Calculated properties

compound	space group	theory	volume [Å³/atom]
NaMg₄PAs₂	P4/mmm, tetragonal	PBEsol	23.1